Computed values

compound, functional, calculated direct band gap [eV]
scheelite-type ZrGeO4, HSE06 hybrid DFT, 5.93